DFT results

According to HSE, Si_i in β-silicon carbide (3C polytype, charge +1, spin 1/2, about Cs symmetry, nucleus: Si with 4 C at 1.85 to 1.97 Å and 1 Si at 2.48 Å, 2.48 Å from the atom with the most spin, mean of 2 alike) (remark: this charge is never the stable one; the state is in doubt; the isotropic part lacks core polarization) has a smallest-magnitude principal value of the ²⁹Si hyperfine tensor of -27.8 MHz, a ²⁹Si hyperfine parameter A2 (principal values ordered by magnitude) of -28.7 MHz and a largest-magnitude principal component of A(²⁹Si) of -29.4 MHz.

At the HSE level, Ga on Si's site next to Ga on Si's site in diamond cubic Si in Fd-3m (charge -1, spin 1/2, about D3d symmetry, nucleus: Si with 4 Si at 2.35 to 2.36 Å, 3.75 Å from the atom with the most spin, mean of 6 alike) (remark: the isotropic part lacks core polarization) shows a smallest-magnitude principal value of the ²⁹Si hyperfine tensor of -14.5 MHz, a ²⁹Si hyperfine parameter A2 (principal values ordered by magnitude) of -15.1 MHz and a largest-magnitude principal component of A(²⁹Si) of -26.4 MHz.

At the HSE level, the (Ga_Si–B_Si) defect complex in alpha-quartz silica (charge -1, spin 1/2, about C1 symmetry, nucleus: Si with 4 O at 1.59 to 1.63 Å, 3.77 Å from the atom with the most spin) (remark: the isotropic part lacks core polarization) shows a smallest-magnitude principal value of the ²⁹Si hyperfine tensor of -0.07 MHz, a ²⁹Si hyperfine parameter A2 (principal values ordered by magnitude) of 0.72 MHz and a largest-magnitude principal component of A(²⁹Si) of 0.82 MHz.

At the HSE level, the (O_i–H_i) defect complex in β-silicon nitride in P6_3/m, hexagonal (charge 0, spin 1/2, about C1 symmetry, nucleus: Si with 4 N at 1.73 to 1.74 Å, 2.96 Å from the atom with the most spin) (remark: this charge is never the stable one; the isotropic part lacks core polarization) shows a smallest-magnitude principal value of the ²⁹Si hyperfine tensor of -1.57 MHz, a ²⁹Si hyperfine parameter A2 (principal values ordered by magnitude) of -1.58 MHz and a largest-magnitude principal component of A(²⁹Si) of -2.98 MHz.